* Zr at the (530)[001] Σ17 symmetric tilt GB in bcc Mo, areal solute density 1/0.87 nm⁻²: r²SCAN (remark: not checked against measurements) free surface segregation energy E$_{seg}$ (bulk Mo substitutional reference, most stable site on either fracture surface, exothermic negative) -1.27 eV